{"formula": "Mg in place of one Al atom in the top plane of the Al/Ir-terminated IrAl(110) surface", "xc": "rev-vdW-DF2", "remark": "this method missed its lab check on pure metals", "formation energy of substitutional Mg on the Al site (referenced to the elemental solids) [eV]": 0.55, "impurity segregation energy, E(this site) − E(same site type 4.4 Å deep) [eV]": -0.19}
{"formula": "fluorinated alpha-Al2O3(0001), 15.3 F/nm²", "case": "ligand transfer F* + CCl4 → Cl* + CFCl3, which hands Cl to a top Al atom (originally bonded to 3 O and 3 F), 1.37 nm² cell", "xc": "r2SCAN+rVV10", "remark": "a surface atom is also pulled from its site; the product has a lower form", "zero-point contribution to the reaction energy with reactants and products both at infinite separation [eV]": 0.00}
{"formula": "magnesium-doped HfO2 in the polar Pca2_1 phase, Mg on 3.12% of cation sites with compensating V_O on 1.56% of O sites", "case": "(001) film at +1% biaxial strain, one quasi-random Hf31MgO63 cell", "xc": "DFT (LDA)", "remark": "not checked against measurements", "computed bandgap (counting any defect levels) [eV]": 3.71}
{"formula": "rearranged form of amorphous SiO2 with F", "case": "one impact of a neutral 50 eV Ar atom, incident along the normal, aimed at a point 0.1 Å from the middle of the widest gap between the top atoms, on a line that passes 1.84 Å from F 0.5 Å below the top and 1.56 Å from O 1.2 Å below the top, slab at 0 K, depths below the host's highest atom, negative above it", "xc": "r2SCAN molecular dynamics", "remark": "one trajectory, not a mean; a learned potential made the glass", "increase in potential energy at t = 254.1 fs [eV]": 24.32}
{"formula": "gas-phase reaction WOF4(CO) → WOF4 + CO", "xc": "PBE0-D3(BJ)", "remark": "this method missed its lab check", "BDE_298 [kJ/mol]": 30.2, "entropy change of the reaction at 298 K and 1 bar [J/(mol K)]": 135}
{"formula": "a rearranged form of hydroxylated hexagonal La2O3(0001), with OH, after adsorbing 1.7 HF per nm²", "case": "1.20 nm² cell", "xc": "r2SCAN+rVV10", "remark": "a rebuilt layer, which a real surface needn't reach; from a provisional projection", "ICOHP_avg,before of retained O–La back bonds for surface O that ends up bonded to 1 added H [eV]": -4.83, "back-bond strength as mean ICOHP after modification, intact O–La bonds of surface O bonded to 1 added H [eV]": -2.82}
{"formula": "the hcp Ru(10-10) / 6.9 F atoms per nm² / hcp Ru(10-10) junction", "case": "listed from the bottom up, close-packed rows parallel", "xc": "r2SCAN + Landauer transport", "remark": "this method missed its lab check on sharp joins of pure metals; an idealized interface; a lower structure may exist", "area-specific resistance [fΩ m²]": 0.715, "mean reflection coefficient for electrons [%]": 50.3, "Landauer conductance per unit area [×10¹⁵ S/m²]": 0.7035}
{"formula": "Si(100)-(2×1):F with one F on each dimer atom", "case": "etch step (*Ge)SiF3 + F(g) → *Ge• + SiF4(g) (F• breaking the last Si-Ge back bond, from the Si side; once the site has reacted with 2 F2; Ge in place of two of the site's Si neighbours), 1.18 nm² cell", "xc": "r2SCAN+rVV10", "remark": "this method missed its lab check on barriers; no saddle was found; other bonds change too; semilocal DFT tends to lower or remove radicals' barriers", "overall barrier including desorption (largest rise from any state to a later one) [eV]": 0.52}